First-principles data

PBEsol gives a (100)-oriented film of HfZrZn4 (film thickness ca. 8 Å, Miller–Bravais indices {11-20} in the hexagonal parent, Hg substitution at the outermost Zn positions) a vacuum work function of 4.92 eV. LDA gives the (110) surface of TiNbMnRu (F-43m) (4.3 Å film) (remark: doubtful) a vacuum work function of 4.57 eV. r²SCAN gives the (10-10) surface of Sc6PdSi2 (P-62m) (12.6 Å film) a vacuum work function of 2.86 eV. PBEsol gives a (10-10)-oriented YbAuIn surface (P-62m, No. 189) (6.7-Å-thick slab) a vacuum work function of 3.19 eV. r²SCAN gives a (11-20)-oriented Ti4AuZnC2 surface (P-6m2, No. 187) (4.5-Å-thick slab) a vacuum work function of 3.53 eV. r²SCAN+rVV10 gives Rh substituting for Pt (site 3 of 3) in a sheet of VPt3S2Se6 (11.1% Rh) a vacuum work function of 5.55 eV. r²SCAN gives a (10-11) film of ZrB2 (about 13 Å thick) a vacuum work function of 4.10 eV. PBEsol predicts that a (001)-oriented film of Cu2Al (~11 Å thick, outermost Al replaced by In) has a vacuum work function of 4.26 eV. HSE06 gives a (001)-oriented TiAl12 surface (Im-3, No. 204) (7.6-Å-thick slab) a vacuum work function of 4.22 eV. PBEsol gives the (110) surface of Hf5Rh4Cu (P4/mmm) (9.2 Å film) a vacuum work function of 4.05 eV. r²SCAN gives a (11-20)-oriented film of SrAgCu (~11 Å thick, outermost Ag replaced by Cd) a vacuum work function of 3.37 eV. PBEsol gives a (110)-oriented barium boride surface (Pm-3m, No. 221) (15.0-Å-thick slab) a vacuum work function of 4.64 eV. In experiments on BaB6 (Pm-3m), the work function is 3.45 eV (thermionic emission). PBEsol predicts that a (10-10)-oriented Sc3FeIn3Ge2 surface (P-62m, No. 189) (18.3-Å-thick slab) has a vacuum work function of 3.58 eV. PBEsol+SOC gives a (100)-oriented RhPtNi2 surface (I-4m2, No. 119) (3.6-Å-thick slab) a vacuum work function of 5.22 eV. PBEsol gives the (001) surface of Ta6WMo5 (Immm) (13.5 Å film) a vacuum work function of 4.69 eV. r²SCAN predicts that a (0001) film of Sc3Rh2 (about 11 Å thick, with Lu for the outermost Sc) has a vacuum work function of 2.53 eV. HSE06 gives the Cl_Se defect in a sheet of Mo2SSeTe2 (1 in every 6 substituted) (remark: doubtful) a vacuum work function of 4.18 eV. r²SCAN+D3(BJ) gives a (10-10)-oriented VAl5 surface (P6322, No. 182) (8.4-Å-thick slab) a vacuum work function of 3.97 eV. BEEF-vdW gives a (110)-oriented Pd4NiAl5 surface (P4/mmm, No. 123) (4.2-Å-thick slab) a vacuum work function of 4.96 eV. mBEEF predicts that the (110) surface of ScNiSn (F-43m) (4.3 Å film) has a vacuum work function of 3.89 eV. HSE06 predicts that a (11-20)-oriented Ru2IrCo surface (P-6m2, No. 187) (4.0-Å-thick slab) has a vacuum work function of 4.58 eV. BLYP predicts that a (100)-oriented Pd8Au2Te surface (C2/m, No. 12) (6.9-Å-thick slab) has a vacuum work function of 4.69 eV. HSE12 predicts that the (100) surface of TiAgAl2 (I-4m2) (9.7 Å film) has a vacuum work function of 4.18 eV. HSE06 predicts that a (100)-oriented Ba3Pd2Ga2 surface (Immm, No. 71) (10.9-Å-thick slab) has a vacuum work function of 2.50 eV.